First-principles data

| formula | symmetry | method | result |
|---|---|---|---|
| LiAlC | Pnma | HSE | calculated minimum direct band gap 1.66 eV |
| Be2HBO3F2 | P2 | HSE | calculated minimum direct band gap 8.09 eV; density ρ 2.03 g/cc |
| KAlSe2 | C2/c, No. 15 | HSEsol | calculated minimum direct band gap 3.55 eV; density ρ 3.36 g/cc; decomposition energy (negative if stable) -101 meV atom⁻¹ |
| tavorite-type iron(III) hydroxide sulfate | - | r2SCAN+U | calculated minimum direct band gap 2.76 eV |
| KLiMoO4 | P63 | HSE | calculated minimum direct band gap 6.06 eV |
| SrGeOsO5 | C2/c, No. 15 | r²SCAN | calculated minimum direct band gap 0.76 eV |
| Na3Fe2O5 | P-1, No. 2 | r2SCAN+U | calculated minimum direct band gap 0.91 eV |
| Mn2CdP2 | P-3m1, No. 164 | r²SCAN | calculated minimum direct band gap 0.81 eV |
| Zn2SiS4 | Fd-3m | HSE | calculated minimum direct band gap 1.77 eV; density ρ 3.80 g/cc; decomposition energy (negative if stable) 271 meV atom⁻¹ |
| SrSnN2 | I-42d, No. 122 | HSE | calculated minimum direct band gap 2.26 eV; density ρ 5.73 g/cc |
| Cu2Si2PN5 | Cmc2_1, No. 36 | HSE | calculated minimum direct band gap 3.78 eV |
| Si2SbAs | R3m, No. 160 | HSE | calculated minimum direct band gap 1.35 eV |
| Sr2CO4 | P-3m1 | r²SCAN | calculated minimum direct band gap 4.83 eV |
| Hg4OF2 | Fdd2, No. 43 | HSE | calculated minimum direct band gap 2.03 eV |
| P4S3 | Pnma | r2SCAN+D4 | calculated minimum direct band gap 2.66 eV |
| KNaAl2S4 | C2 | HSEsol | calculated minimum direct band gap 4.38 eV; density ρ 2.03 g/cc; decomposition energy (negative if stable) 50 meV atom⁻¹ |